Simulation summary

LAK predicts that Al1 Au1 Zr1 (space group F-43m) has a cell volume per atom of 21 Å^3/atom.
r2SCAN+SOC predicts that Al1 Mo1 Ni2 (space group P4/mmm) has a cell volume per atom of 12 Å^3/atom.